With Boltzmann equation in r²SCAN+rVV10, we obtain for AgCuZnSiTe4 in I-4 (temperature: 300) an average κL at room temperature (BTE, r2SCAN) of 3.30 W/mK, a minimum over directions of the lattice thermal conductivity κl at room temperature from r2SCAN Boltzmann transport of 3.14 W/mK, a highest-to-lowest directional ratio of lattice thermal conductivity κl at room temperature obtained by solving the BTE with r2SCAN force constants of 1.07, a mean phonon Γ/ω at room temperature (r2SCAN BTE) of 1.84 % and a Wigner coherence term as a fraction of the total lattice thermal conductivity at room temperature (r2SCAN, Boltzmann transport) of 2.76 %.
With Boltzmann equation in r²SCAN, we obtain for Cu3GeO4 in C2/m (temperature: 300) a mean fractional phonon linewidth ⟨Γ/ω⟩ at room temperature from r²SCAN of 1.1 % and a Wigner coherence term as a fraction of the total lattice thermal conductivity at room temperature (r2SCAN, Boltzmann transport) of 1.00 %.
With HSE06 hybrid DFT, we obtain for KNaPtO2 in Pmmn a calculated smallest valence-to-conduction band separation at the same k-point of 3.06 eV.
Calculations on Tl2LuSc5Te10 in C2/m with r2SCAN meta-GGA yield a κL along the highest-κ direction at room temperature (r2SCAN, BTE) of 0.63 W/mK.
With Boltzmann equation in r²SCAN, we obtain for SrZnGaSi5As2 in P3m1 (remark: without scattering by electrons; metallic, and in good metals electrons carry most of the heat; the lattice part leaves out scattering by electrons, so may be too high) a ratio of the largest to the smallest principal lattice thermal conductivity at room temperature calculated with r2SCAN of 11.9, a minimum over directions of the r2SCAN lattice thermal conductivity (LTC) at room temperature of 1.05 W/mK and an average κL at room temperature (BTE, r2SCAN) of 8.67 W/mK.
Calculations on BaIn2Te4 in Cccm (temperature: 300) with r²SCAN+rVV10 yield a κL along the highest-κ direction at room temperature (r2SCAN, BTE) of 2.00 W/mK, an isotopically pure average lattice thermal conductivity at room temperature (r2SCAN, BTE) of 1.47 W/mK, a four-phonon scattering fraction for heat-carrying modes at room temperature from the Boltzmann transport equation with r2SCAN of 9.0 %, a phonon mean-free-path at a normalised accumulated thermal conductivity of 0.5 at room temperature (Peierls–Boltzmann equation, r²SCAN) of 29.3 nm, a κL along a at room temperature (BTE, r2SCAN) of 2.00 W/mK and a BTE-calculated b-direction phonon thermal conductivity κph at room temperature in r2SCAN of 1.23 W/mK.
With r2SCAN meta-GGA, we obtain for the (130) surface of ZnBeS2 in Pmc21 an E_surf of 0.53 J/m2.
Calculations on Cs2LiBiO3 in Pnma with HSE06 hybrid DFT yield a magnetic moment of 0.00 Bohr magnetons per atom.